Computed values

Task: estimate the HSE result for orthorhombic AlGa4Au3Y2 [C222].
Answer: density of states within about 0.4 eV of the Fermi level 0.301 states/eV per atom

Task: estimate the r²SCAN result for Sc2V2GeSi [P4mm].
Answer: density of states within about 0.4 eV of the Fermi level 0.609 states/eV per atom, spin polarisation near the Fermi level 12.06 % and largest spin moment on one atom 0.271 μB

Q: What does r2SCAN-L give for an O atom occupying a C lattice site in AlZr3C2 MAX phase [P63/mmc] (doped with 6.25% oxygen)?
A: The density of states within about 0.4 eV of the Fermi level is 0.294 states/eV per atom.

Task: estimate the r²SCAN result for tetragonal In2AgMg9 [P4/mmm].
Answer: density of states within about 0.4 eV of the Fermi level 0.383 states/eV per atom

Task: estimate the GGA-PBEsol result for ZrV2 [P63/mmc].
Answer: density of states within about 0.4 eV of the Fermi level 1.552 states/eV per atom

Q: What does r2SCAN-L give for tetragonal Ga2CuLaMg [I-4m2]?
A: The density of states within about 0.4 eV of the Fermi level is 0.495 states/eV per atom.

Task: estimate the GGA-PBEsol result for a Pb atom occupying a Ga lattice site (12-fold site) in tetragonal Ga5MnZr [P4/mmm] (1 in every 20 substituted).
Answer: density of states within about 0.4 eV of the Fermi level 0.560 states/eV per atom, spin polarisation near the Fermi level -23.09 % and largest spin moment on one atom 0.824 μB

Q: What does HSE03 give for ZrRhAu [I4mm]?
A: The density of states within about 0.4 eV of the Fermi level is 0.452 states/eV per atom.